* unsupported w-AlN(0001) film (P6_3mc, 6 cation layers), 2×2 supercell, 1 NH2⁻ adsorbed on the positive surface and as many H⁺ on the negative surface per 33 Å² cell: r2SCAN+rVV10 (remark: not checked against measurements; unsure, as the film's gap is nearly or fully closed in r2SCAN+rVV10; without spin, though a triplet is lower in r2SCAN+rVV10; includes the effect of the field from its faces' net charge; the bare film is only metastable; it may have no barrier to the lower form; only metastable) E(products) − E(reactants) per pair of charges put on the faces when the bare slab takes up NH3 -5.430 eV